DFT results

When K3Na3MgBr8 (space group R-3m) is calculated with r2SCAN+rVV10, the average volume per atom is 31.0 A^3/atom.

When KPCl6 (space group F-43m) is calculated with r2SCAN+rVV10 shifted to the HSE06 gap, the optical absorption coefficient for vertical transitions at a wavelength of 589 nm is 0.00 per μm and the theoretical maximum power conversion efficiency of a 0.5 μm thick solar cell from direct absorption is 1.2 %.

We ran r2SCAN+rVV10 on FrAuBr2Cl (space group I4/mmm) and found that its electron DOS mass m_de is 1.5 m_0, its electron effective density of states (Nc) at 300 K is 4.6e+19 cm⁻³, its gap to the next-higher conduction band is 2.71 eV, its hole effective mass is 0.19 m_0, its hole DOS effective mass is 0.83 m_0 and its valence band effective density of states N_v at 300 K is 1.9e+19 cm⁻³.

We ran r2SCAN+U on Li2UF5 (space group Pmmn) and found that its convex hull distance ΔE_hull is 82 meV per atom and its volumetric mass density is 5.68 g/cm^3.